* ZrCo3B2 [P6/mmm]: LAK (remark: not checked against measurements; the lattice has imaginary phonons at 295 K in one or more functionals) ρ₀λ product along a (constant mean free path approximation) 23.8 ×10⁻¹⁶ Ω m², product of bulk resistivity and electron mean free path for current along c, with constant mean free path 5.51 ×10⁻¹⁶ Ω m², direction-averaged ρ₀λ product (constant mean free path approximation) 11.3 ×10⁻¹⁶ Ω m²
* Nb5Te4 [I4/m], r2SCAN structure: r²SCAN+SOC ρ₀λ product along a (constant mean free path approximation) 31.4 ×10⁻¹⁶ Ω m², product of bulk resistivity and electron mean free path for current along c, with constant mean free path 16.6 ×10⁻¹⁶ Ω m², resistivity × mean free path (constant MFP, based on direction-averaged conductivity) 24.2 ×10⁻¹⁶ Ω m²
* CaGaGe [P63/mmc], r2SCAN structure: LAK ρ₀λ product along a (constant mean free path approximation) 71.7 ×10⁻¹⁶ Ω m², product of bulk resistivity and electron mean free path for current along c, with constant mean free path 29.8 ×10⁻¹⁶ Ω m², resistivity × mean free path (constant MFP, based on direction-averaged conductivity) 48.8 ×10⁻¹⁶ Ω m²
* ScIr3B4 [P63/m], r2SCAN structure: LAK ρ₀λ product along a (constant mean free path approximation) 63.2 ×10⁻¹⁶ Ω m², product of bulk resistivity and electron mean free path for current along c, with constant mean free path 46.8 ×10⁻¹⁶ Ω m², resistivity × mean free path (constant MFP, based on direction-averaged conductivity) 56.6 ×10⁻¹⁶ Ω m²
* Li2AgPb [F-43m], r2SCAN structure: HSE product of bulk resistivity and electron mean free path, ρ₀λ, for constant mean free path 12.8 ×10⁻¹⁶ Ω m²
* AuCu3-type lanthanum tristannide, r2SCAN structure: r²SCAN+SOC product of bulk resistivity and electron mean free path, ρ₀λ, for constant mean free path 10.2 ×10⁻¹⁶ Ω m²
* LaIrSi3 [I4mm], r2SCAN structure: GGA-PBEsol ρ₀λ product along a (constant mean free path approximation) 19.7 ×10⁻¹⁶ Ω m², product of bulk resistivity and electron mean free path for current along c, with constant mean free path 18.9 ×10⁻¹⁶ Ω m², resistivity × mean free path (constant MFP, based on direction-averaged conductivity) 19.4 ×10⁻¹⁶ Ω m²
* L12 Cu3Au [Pm-3m], r2SCAN structure: GGA-PBEsol product of bulk resistivity and electron mean free path, ρ₀λ, for constant mean free path 9.49 ×10⁻¹⁶ Ω m²